Within PBEsol, the (100) face of As1 Fe1 O4 (Pmn2₁) (8.7-Å-thick slab) (remark: not the ground state) is found to have a specific surface energy of 0.6 J/m².
Within PBEsol, the (100) surface of La4InTe3 (I4/mmm) (6.4 Å film) is found to have a specific surface energy of 0.6 J/m².